DFT results

hexagonal GaN, Re incorporated on the Ga sublattice, charge +4, atom: Re with 4 N at 1.83 to 1.84 Å, part of the defect
functional: r2SCAN meta-GGA
Bader charge of Re (ground state): 2.23 e

Ta4N3 (I4/mmm), Re hopping between interstitial positions, vacancy-ordered rock-salt structure
functional: r2SCAN meta-GGA
Bader charge of Re (at the transition state): -0.97 e
magnetic moment of Re (at the transition state): 0 μB
relaxation volume (at the transition state): 25.3 Å³
shortest Re-N distance (at the transition state): 2.29 Å
shortest Re-Ta distance (at the transition state): 2.36 Å

additional rhenium atom in the amorphous Ta39Al14N47 matrix, starting positions at the largest voids, after relaxation, mean over sites
functional: r2SCAN meta-GGA
remark: a learned potential made the glass
Bader charge of Re (at the easiest hop's saddle): -0.22 e
Bader volume of Re (at the easiest hop's saddle): 19.2 Å³
magnetic moment of Re (at the easiest hop's saddle): 0.2 μB
distance from Re to its nearest atom (at the easiest hop's saddle): 2.06 Å